{"formula": "Ga3ZnNi12", "sg": "P4/mmm", "xc": "r²SCAN", "mean Ni Bader volume [Å^3]": 11.2, "mean Zn Bader volume [Å^3]": 10.4, "mean Ga Bader volume [Å^3]": 10.9}
{"formula": "ZrSrBaO4", "sg": "I4mm", "xc": "r²SCAN", "mean Ba Bader volume [Å^3]": 23.7, "mean Sr Bader volume [Å^3]": 18.1, "mean Zr Bader volume [Å^3]": 9.7, "mean O Bader volume [Å^3]": 15.5}
{"formula": "CaPd2Ga5", "sg": "Immm", "xc": "r²SCAN", "mean Ca Bader volume [Å^3]": 14.6, "mean Pd Bader volume [Å^3]": 21.7, "mean Ga Bader volume [Å^3]": 17.2}
{"formula": "Mg3Si2As4", "sg": "C2/c", "xc": "r²SCAN", "mean Mg Bader volume [Å^3]": 6.8, "mean Si Bader volume [Å^3]": 13.1, "mean As Bader volume [Å^3]": 34.4}
{"formula": "Mn2OF3", "sg": "Amm2", "xc": "r²SCAN+U", "mean Mn Bader volume [Å^3]": 8.9, "mean O Bader volume [Å^3]": 14.1, "mean F Bader volume [Å^3]": 13.4}
{"formula": "AlCa3Ge2", "sg": "Pnma", "xc": "r²SCAN", "mean Ca Bader volume [Å^3]": 16.0, "mean Al Bader volume [Å^3]": 19.7, "mean Ge Bader volume [Å^3]": 44.0}
{"formula": "AuTi4C2Sb", "sg": "P-6m2", "xc": "r²SCAN", "mean Ti Bader volume [Å^3]": 9.5, "mean Au Bader volume [Å^3]": 24.5, "mean C Bader volume [Å^3]": 13.7, "mean Sb Bader volume [Å^3]": 25.1}
{"formula": "CdGaF5·7H2O", "sg": "P-1", "xc": "r²SCAN+rVV10", "mean Cd Bader volume [Å^3]": 14.6, "mean Ga Bader volume [Å^3]": 6.5, "mean O Bader volume [Å^3]": 17.6, "mean H Bader volume [Å^3]": 1.6, "mean F Bader volume [Å^3]": 15.2}
{"formula": "Ti5Al", "sg": "P-62m", "xc": "r²SCAN", "mean Ti Bader volume [Å^3]": 16.0, "mean Al Bader volume [Å^3]": 21.3}
{"formula": "Y3SbSe6", "sg": "Cmc21", "xc": "r²SCAN+rVV10", "mean Y Bader volume [Å^3]": 15.5, "mean Sb Bader volume [Å^3]": 25.3, "mean Se Bader volume [Å^3]": 32.7}
{"formula": "PbNi2Er2", "sg": "Cmmm", "xc": "r²SCAN", "mean Er Bader volume [Å^3]": 16.4, "mean Ni Bader volume [Å^3]": 17.6, "mean Pb Bader volume [Å^3]": 32.3}
{"formula": "Zn4Rh4Sr3", "sg": "I-43m", "xc": "r²SCAN", "mean Sr Bader volume [Å^3]": 20.0, "mean Rh Bader volume [Å^3]": 22.7, "mean Zn Bader volume [Å^3]": 20.2}
{"formula": "FeMnB", "sg": "Cmcm", "xc": "r²SCAN", "mean Mn Bader volume [Å^3]": 9.3, "mean Fe Bader volume [Å^3]": 11.6, "mean B Bader volume [Å^3]": 7.6}
{"formula": "CaLaAu4", "sg": "I-4m2", "xc": "r²SCAN", "mean Ca Bader volume [Å^3]": 14.3, "mean La Bader volume [Å^3]": 21.9, "mean Au Bader volume [Å^3]": 27.9}
{"formula": "Sn2Rb2SbAs", "sg": "P3m1", "xc": "r²SCAN+rVV10", "mean Rb Bader volume [Å^3]": 30.5, "mean Sn Bader volume [Å^3]": 37.4, "mean Sb Bader volume [Å^3]": 41.6, "mean As Bader volume [Å^3]": 36.0}
{"formula": "Sn6Mn6Ho", "sg": "P6/mmm", "xc": "r²SCAN", "mean Ho Bader volume [Å^3]": 17.3, "mean Mn Bader volume [Å^3]": 14.3, "mean Sn Bader volume [Å^3]": 24.5}
{"formula": "CoYLa2Ca", "sg": "P4/mmm", "xc": "r²SCAN", "mean Ca Bader volume [Å^3]": 22.8, "mean La Bader volume [Å^3]": 35.8, "mean Y Bader volume [Å^3]": 37.7, "mean Co Bader volume [Å^3]": 31.7}
{"formula": "BaNa6I8", "sg": "Fm-3m", "xc": "r²SCAN+rVV10", "mean Na Bader volume [Å^3]": 10.4, "mean Ba Bader volume [Å^3]": 28.0, "mean I Bader volume [Å^3]": 56.2}
{"formula": "C19H14Cl2N2O", "sg": "P-1", "xc": "r²SCAN+rVV10", "mean C Bader volume [Å^3]": 10.3, "mean H Bader volume [Å^3]": 5.6, "mean O Bader volume [Å^3]": 15.5, "mean N Bader volume [Å^3]": 15.1, "mean Cl Bader volume [Å^3]": 29.4}
{"formula": "Zr3IrN", "sg": "Cmcm", "xc": "r²SCAN", "mean Zr Bader volume [Å^3]": 14.5, "mean Ir Bader volume [Å^3]": 28.6, "mean N Bader volume [Å^3]": 12.7}
{"formula": "beta-RuP4", "sg": "P-1", "xc": "r²SCAN", "mean Ru Bader volume [Å^3]": 15.3, "mean P Bader volume [Å^3]": 15.7}
{"formula": "Ag7O8(NO3)", "sg": "Fmm2", "xc": "r²SCAN", "mean Ag Bader volume [Å^3]": 15.3, "mean N Bader volume [Å^3]": 5.8, "mean O Bader volume [Å^3]": 11.7}
{"formula": "Ac2RbI7", "sg": "Cmmm", "xc": "r²SCAN+rVV10", "mean Rb Bader volume [Å^3]": 35.8, "mean Ac Bader volume [Å^3]": 26.3, "mean I Bader volume [Å^3]": 55.3}
{"formula": "Sc3BrCl7", "sg": "Cm", "xc": "r²SCAN+rVV10", "mean Sc Bader volume [Å^3]": 10.2, "mean Br Bader volume [Å^3]": 32.8, "mean Cl Bader volume [Å^3]": 30.5}
{"formula": "SnFr2Te2Se", "sg": "C2/m", "xc": "r²SCAN+rVV10", "mean Fr Bader volume [Å^3]": 46.6, "mean Sn Bader volume [Å^3]": 24.1, "mean Te Bader volume [Å^3]": 57.6, "mean Se Bader volume [Å^3]": 42.1}
{"formula": "Tl2AgBr2Cl2", "sg": "Pmm2", "xc": "r²SCAN+rVV10", "mean Tl Bader volume [Å^3]": 30.1, "mean Ag Bader volume [Å^3]": 22.3, "mean Br Bader volume [Å^3]": 34.9, "mean Cl Bader volume [Å^3]": 29.8}
{"formula": "Cu2YBaO5", "sg": "P4/mmm", "xc": "r²SCAN", "mean Ba Bader volume [Å^3]": 21.2, "mean Y Bader volume [Å^3]": 11.9, "mean Cu Bader volume [Å^3]": 9.1, "mean O Bader volume [Å^3]": 12.0}
{"formula": "CdK2I2Br2", "sg": "Ama2", "xc": "r²SCAN+rVV10", "mean K Bader volume [Å^3]": 22.7, "mean Cd Bader volume [Å^3]": 21.0, "mean I Bader volume [Å^3]": 52.6, "mean Br Bader volume [Å^3]": 40.9}
{"formula": "SnAlKS4", "sg": "I-4", "xc": "r²SCAN+rVV10", "mean K Bader volume [Å^3]": 20.4, "mean Al Bader volume [Å^3]": 5.8, "mean Sn Bader volume [Å^3]": 18.1, "mean S Bader volume [Å^3]": 35.7}
{"formula": "C22H16N2", "sg": "P-1", "xc": "r²SCAN+rVV10", "mean C Bader volume [Å^3]": 11.9, "mean H Bader volume [Å^3]": 6.1, "mean N Bader volume [Å^3]": 15.6}
{"formula": "LiCa2C3H", "sg": "P4/mbm", "xc": "r²SCAN", "mean Li Bader volume [Å^3]": 3.5, "mean Ca Bader volume [Å^3]": 12.6, "mean C Bader volume [Å^3]": 15.5, "mean H Bader volume [Å^3]": 11.3}
{"formula": "TiBa2O3F", "sg": "P4/nmm", "xc": "r²SCAN+U", "mean Ba Bader volume [Å^3]": 23.6, "mean Ti Bader volume [Å^3]": 8.4, "mean O Bader volume [Å^3]": 13.9, "mean F Bader volume [Å^3]": 15.9}